| Crystal | Case | Method | Remark | O–N distance [Å] | Highest defect-mode frequency in the harmonic, fixed-host approximation [cm-1] | net Bader charge of that oxygen atom [e] | net Bader charge of that nitrogen atom [e] |
|---|---|---|---|---|---|---|---|
| substitutional N on the O site in amorphous Ga-Zn-O (Ga:Zn = 5:1) | charge +1, as N bonded to an O, with O bonded to Ga at 1.81 Å, and N bonded to Ga at 1.87 Å, Ga at 1.91 Å | r2SCAN meta-GGA | a learned potential made the glass | 1.530 | 812 | -0.88 | -0.82 |